{"formula": "five-coordinate site of ScF3(100)", "case": "reaction Sc(CO)* + 3 F* → Sc vacancy + ScF3(CO)(g) at a top Sc atom (originally bonded to 5 F), surface area of 1.62 nm² per cell", "xc": "RPBE//r2SCAN+rVV10", "remark": "not checked against measurements; the vacancy's form may be peculiar to r2SCAN+rVV10", "energy required for desorption of the etch product [eV]": 4.49}
{"formula": "Al(CH3)I2 adspecies on the Al termination of CuAl2(001) (theta phase)", "xc": "RPBE//rev-vdW-DF2", "remark": "the same calculation in rev-vdW-DF2 missed its lab check on binding energies", "free energy of adsorption with harmonic vibrational contributions at 200 °C and 10 Pa [eV]": 0.25, "free energy of adsorption with harmonic vibrational contributions at 300 °C and 10 Pa [eV]": 0.52, "free energy of adsorption with harmonic vibrational contributions at 400 °C and 10 Pa [eV]": 0.79}
{"formula": "O vacancy near the SiO2/Si0.75Ge0.25(001) interface, with Si0.75Ge0.25 strained to Si", "case": "0.9 Å into the Si0.75Ge0.25 from interface 1, total charge 0, reaction: Si-Si + H2O → Si-OH + H-Si", "xc": "DFT (r2SCAN)", "remark": "one path at one site in one model; only H's modes are counted, with one too many at the saddle; not checked against measurements", "ΔZPE of the forward barrier for H [eV]": -0.134, "zero-point energy correction to the forward activation energy, with deuterium [eV]": -0.095, "zero-point vibrational energy correction to the reverse activation barrier, ordinary hydrogen (¹H) [eV]": -0.028, "ΔZPE of the reverse barrier with deuterium [eV]": -0.020, "ZPE correction to the reaction energy (H) [eV]": -0.106, "zero-point energy contribution to ΔE of reaction, with deuterium [eV]": -0.075}
{"formula": "zinc-blende Si0.5Ge0.5", "case": "Y_Si center, an ordered alloy, charge +1, atom: Ge with 4 Si at 2.39 to 2.43 Å, 3.8 Å from the defect", "xc": "HSE06 ΔSCF on r2SCAN geometries", "remark": "such values missed their lab check; one k-point can split like atoms by about 0.3 eV", "Ge 2p core-electron binding energy shift (ΔCEBE) relative to the pristine lattice [eV]": 0.48}